First-principles data

Compound  Case  Functional  Remark  Quadrupole coupling C_Q of ¹⁷O [MHz]
amorphous InGaZnO4  O atom (bonded to 1 In, 1 Ga and 2 Zn; 3.52 Å from the defect) at interstitial H (charge -1; as a hydroxyl; nearest metals Ga at 2.4 Å, In at 2.6 Å, Ga at 2.7 Å, Zn at 2.8 Å and In at 3.3 Å)  HSE06 on r2SCAN geometries  such values missed their lab check; a learned potential made the glass; it may ionize in a larger cell; metals trap two of the electrons, and in HSE06 such forms are almost never as stable as charge +1  -2.14